Calculated properties

## tetragonal Na2HgO2 (001)/cubic MgS (100), lattice match 2
r2SCAN+rVV10 with HSE06 band edges results
VBM of Na2HgO2 relative to MgS: 0.146 eV
CBM of Na2HgO2 relative to MgS: -0.897 eV

## Fd-3m MgAl2O4(110) on P-4m2 CdZnTe2(100) [zincblende (110)]
r2SCAN+rVV10 results
interface separation energy: 0.500 J m-2
shortest nearest-neighbor distance across the interface: 1.93 Å
dipole-induced potential shift at the interface: -0.0631 eV

## cubic Na2S (110) on cubic SiC2N4 (110), lattice match 2
r2SCAN+rVV10 results
interface separation energy: 0.819 J m-2
shortest nearest-neighbor distance across the interface: 2.11 Å
dipole-induced potential shift at the interface: -0.857 eV

## chalcopyrite CaGeN2 (110) on rhombohedral RbTmO2 (0001), lattice match 2
r2SCAN+rVV10 results
interface separation energy: 0.185 J m-2
shortest nearest-neighbor distance across the interface: 3.26 Å
dipole-induced potential shift at the interface: 0.844 eV

## Ni(111) on BeAl2O4(100) (olivine structure)
r2SCAN+rVV10 results
vertical distance across the interface: 1.88 Å

## CaBi2 (Cmcm), (101) surface
r2SCAN+rVV10 results
surface energy per unit area: 0.66 J m-2

## In0.5Ga0.5Sb/In0.125Al0.875As0.5Sb0.5 on GaSb(001)
HSE06+SOC results
CBM of In0.125Al0.875As0.5Sb0.5 relative to In0.5Ga0.5Sb: 0.336 eV
VBM of In0.5Ga0.5Sb relative to In0.125Al0.875As0.5Sb0.5: 0.729 eV
computed band gap Eg of In0.5Ga0.5Sb: 0.328 eV
computed band gap Eg of In0.125Al0.875As0.5Sb0.5: 1.39 eV

## junction between In0.125Al0.875As0.25P0.75 and In0.125Al0.125Ga0.75P, (001) orientation, at the in-plane lattice constant of GaP
HSE06+SOC results
CBM of In0.125Al0.125Ga0.75P relative to In0.125Al0.875As0.25P0.75: 0.407 eV
VBM of In0.125Al0.875As0.25P0.75 relative to In0.125Al0.125Ga0.75P: -0.191 eV
computed band gap Eg of In0.125Al0.875As0.25P0.75: 1.89 eV
computed band gap Eg of In0.125Al0.125Ga0.75P: 2.11 eV

## orthorhombic ScAlN2 (010) [wurtzite (10-10)] on tetragonal Ca2ZnN2 (001)
r2SCAN+rVV10 results
interface separation energy: 1.25 J m-2
shortest nearest-neighbor distance across the interface: 2.27 Å
dipole-induced potential shift at the interface: 1.09 eV

## rhombohedral Ba3As2O8 (01-12)/cubic Si (100), lattice match 2
r2SCAN+rVV10 with HSE06 band edges results
VBM of Ba3As2O8 relative to Si: -3.63 eV
CBM of Ba3As2O8 relative to Si: 1.52 eV

## rhombohedral CuAlO2 (01-12) on cubic SrTiO3 (110)
r2SCAN+rVV10 results
interface separation energy: 0.823 J m-2
shortest nearest-neighbor distance across the interface: 1.88 Å
dipole-induced potential shift at the interface: 0.861 eV

## hexagonal Zn (0001) on hexagonal Ru (10-10), lattice match 3
r2SCAN+rVV10 results
interface separation energy: 3.80 J m-2
shortest nearest-neighbor distance across the interface: 2.59 Å
contact potential difference (CPD): -0.759 eV